First-principles data

r2SCAN gives Ba5RhAu2 [Pbam, no. 55] a calculated band gap including spin-orbit coupling of 0.00 eV.